Calculated properties

Formula, System, Functional, Remark, "Adsorption energy for molecular (undissociated) adsorption, negative if favorable [eV]"
"amorphous SiO2 with 4.1 OH per nm², carrying the product of O-H* + RuCpEt(CO)2 → O-Ru(C5H5)(CO)2* + C2H6", "H2 adsorbed, slab cell with a surface area of 1.45 nm²", HSE06-D3(BJ)//r²SCAN+rVV10, not checked against measurements; one patch of a glass that a learned potential made; the precursor's own reaction is doubtful; the slab has a lower form, -0.11
"TiN(111) capped by 1 ML O in the next-layer N positions, with one in three O bearing H", "butanethiol adsorbed, slab cell with a surface area of 0.93 nm²", r²SCAN+rVV10, not checked against measurements, -0.87